formula & case & functional & remark & log10 of the site-normalized net reaction rate in s⁻¹ at 150 °C, with competing channels neglected & log10 of the site-normalized net reaction rate in s⁻¹ at 250 °C, with competing channels neglected & log10 of the site-normalized net reaction rate in s⁻¹ at 350 °C, with competing channels neglected & log10 of the site-normalized net reaction rate in s⁻¹ at 450 °C, with competing channels neglected \\
\hline
a-Al2O3 slab with 7.2 surface OH per nm² & reaction OH* + ethanedithiol → C2H5S2* + H2O (ethanedithiol = 1,2-ethanedithiol), 1.11 nm² surface unit cell, gas-phase pressure of 10 Pa & transition-state theory on optB88-vdW//r2SCAN+rVV10 & r2SCAN+rVV10 missed its lab check on sticking probabilities; one patch of a glass that a learned potential made; the slab has a lower form & 2.7 & 1.8 & 1.1 & 0.6 \\